Computed values

interstitial H near the interfaces of the HfO2/SiO2/Si(001) structure (1.3 Å into the amorphous SiO2 from interface 1, the upper (001) face of Si against SiO2, bonded to 1 Si at charge +1, bonded to 1 Si at charge -1) was studied in TASK (remark: one site in one model; its rebonding leaves an atom further out short of a bond; not converged with the cell's size; the same calculation in HSE06 missed its lab check), where its Et − Ev (+1/-1), Si equals 0.11 eV.